First-principles data

* monoclinic ordered PtSi₀.₂₅Ge₀.₇₅ (Pm): revTPSS (remark: doubtful: it includes the strain energy of another functional's geometry) heat of formation -0.55 eV/atom
* rhombohedral ordered Mg₀.₈Hg₀.₂Se (R3̄m): PET-MAD-S 1.6 (machine-learned potential) (remark: without LO-TO splitting) highest Γ-point phonon frequency 329 cm-1
* orthorhombic Al₅As₃Se₃ (Pmm2), under 1 GPa: DFT (LDA) theoretical energy gap 1.17 eV
* triclinic C₂₆H₁₈Se₂ (P1̄), under 2 GPa: HSE06+D3 (remark: doubtful) m_e* 6.42 m₀